DFT results

We ran r2SCAN+rVV10 on C₁₆H₁₀O₄ (#14) and found that its distance to the next valence band is 0.22 eV.
When Cs₃SrSn₂Cl₉ (#164) is calculated with r2SCAN+rVV10, the distance to the next valence band is 2.36 eV.
When C₁₆H₁₈O₈Zn (#5) is calculated with r2SCAN+rVV10, the distance to the next valence band is 0.00 eV.
When strontium zirconium selenide (#62) is calculated with r2SCAN+rVV10, the distance to the next valence band is 0.10 eV.
When Mg2CdTe3 (Cc) is calculated with r2SCAN+rVV10, the distance to the next valence band is 0.00 eV.
We ran DFT (r2SCAN) on BiSnSbO₆ (#163) and found that its distance to the next valence band is 1.04 eV.
We ran r2SCAN+rVV10 on C₃₁H₂₆N₂O₄S₂ (#1) and found that its distance to the next valence band is 0.13 eV.
When C₉H₁₅NO₃ (#4) is calculated with r2SCAN+rVV10, the distance to the next valence band is 0.00 eV.